We ran r²SCAN+rVV10 on Ge2HgS2Te [#164] and found that its mean density of states in a window of roughly ±0.2 eV centred on EF is 0.146 states/eV per atom.
When C4Se6 [#14] is calculated with rVV10, the calculated density is 3.891 g cm⁻³, the average nearest-neighbor distance ⟨dNN⟩ is 1.765 Å, the a is 6.509 Å, the b lattice parameter is 6.553 Å, the length of lattice vector c is 10.77 Å and the angle β between the conventional lattice vectors a and c is 104.0 deg.
When CdSe [#225] (+3.6% shear deformation between [110] and [001]) is calculated with AM05, the calculated E_gap is 0.0 eV. Experiment gives unstrained CdSe (hexagonal) a band gap of 1.75 eV (A valence band).
When Ge3SiC4 [#187] (under uniaxial strain of +2% in the [11-20] direction) is calculated with HLE16, the calculated Eg (direct) is 2.095 eV.
When Zr6Ga2SO [#225] is calculated with DFT-PBEsol, the formation energy is -0.9 eV/atom.
We ran PBEsol+DMFT on VMoW2Te8 [#156] (-1.5% equibiaxial strain in (0001)) and found that its max. long-lived d moment (PM state) is 0.786 μB, its instantaneous d-shell moment (maximum over sites) is 2.011 μB and its quasiparticle mass enhancement factor m*/mb is 1.742.
When V3Nb2Al [P4/mmm] is calculated with hybrid DFT (HSE06), the calculated E_gap is 0.0 eV.
We ran hybrid DFT (HSE06) on SnAu4Sc [#216] (remark: doubtful: it includes the strain energy of another functional's geometry) and found that its formation energy is -0.3 eV/atom.
When BiTaO4 [P2/c] is calculated with DFT (r2SCAN), the compression modulus is 129 GPa.
We ran DFT-PBEsol on Mg2CaS3 [#12] and found that its polycrystalline shear wave velocity is 4.157 km/s and its θD from elastic constants is 513.6 K.
We ran DFT (r2SCAN) on Ru3VTa2 [#194] and found that its calculated density is 13.04 g cm⁻³, its average nearest-neighbor distance ⟨dNN⟩ is 2.582 Å, its a is 5.213 Å, its length of lattice vector c is 7.748 Å and its mean distance d_avg of the 12 nearest atoms from the Ru site is 2.749 Å.
We ran SCAN+rVV10 on XeC2O4F2 [C2/m] and found that its calculated Eg (direct) is 3.557 eV.